First-principles data

| Compound | Case | Theory | Remark | ΔEr (each adsorbed species calculated separately) [eV] |
|---|---|---|---|---|
| the reaction Al(N(CH3)2)2(Me-amd)* → Al(N(CH3)2)2* + Me-amd* on Al/Co-terminated CoAl(110) | Me-amd: N,N'-dimethylacetamidinate | optB88-vdW//rev-vdW-DF2 | this method puts whole depositions too far uphill | -0.45 |
| HfI2* + H* → HfI* + HI* on the Si-terminated HfSi(210) surface (b < c < a) | - | rev-vdW-DF2 | this method puts whole depositions too far uphill | 2.32 |
| CCHO* + O* → CCO* + OH* step on the (111) surface of Mo | - | rev-vdW-DF2 | not checked against measurements | 0.35 |
| the reaction CCHCHC* → CHCHC* + C* on Rh(111) | - | rev-vdW-DF2 | not checked against measurements | 0.54 |